Crystal & Case & Theory & Remark & Result \\
\hline
an antiparallel bilayer of MgCl2 in AbC CbA stacking & sites lettered from the bottom, anions in capitals & HSE06-D3(BJ) on r²SCAN+rVV10 geometries & not checked against measurements; sensitive to the layer spacing, which this method didn't relax & relative energy ΔE (reference: AbC AcB stacking) 52.72 meV per unit cell \\
a bilayer of SnSSe (S-Sn-Se from the bottom) in AbC CbA stacking & sites lettered from the bottom, anions in capitals & r²SCAN+rVV10 & not checked against measurements & relative energy ΔE (reference: AbC AcB stacking) 77.25 meV per unit cell; interlayer separation measured between the facing planes of atoms 3.844 angstrom; potential step ΔV (upper minus lower vacuum) 617.6 mV \\
PtSe$_{2}$-supported ZrSSe layer (Se-Zr-S bottom to top) in AbC CbA registry & sites labeled bottom to top, uppercase for anions and lowercase for cations, strained to the same lattice parameter & LDA & not checked against measurements; rough, as the gap is nearly or fully closed & relative energy ΔE (reference: AbC AcB stacking) 71.75 meV per unit cell; interlayer separation measured between the facing planes of atoms 3.546 angstrom; potential step ΔV (upper minus lower vacuum) -184.6 mV \\
AbC CbA-derived SnSSe/SnS$_{2}$ bilayer with the upper SnSSe layer translated by 5/12 of the long diagonal, S-Sn-Se from the bottom & stacking written bottom to top (capitals = anions), both layers on one strained lattice, AbC AcB at 1/3 & r²SCAN+rVV10 & not checked against measurements & relative energy ΔE (reference: AbC AcB stacking) 9.54 meV per unit cell; interlayer separation measured between the facing planes of atoms 3.120 angstrom; potential step ΔV (upper minus lower vacuum) 308.7 mV \\
a bilayer of HfSSe (Se-Hf-S from the bottom) on HfSe2 in AbC CbA stacking & sites lettered from the bottom, anions in capitals, strained to a common lattice & r²SCAN+rVV10 & not checked against measurements & relative energy ΔE (reference: AbC AcB stacking) 68.49 meV per unit cell; interlayer separation measured between the facing planes of atoms 3.741 angstrom; potential step ΔV (upper minus lower vacuum) 75.0 mV \\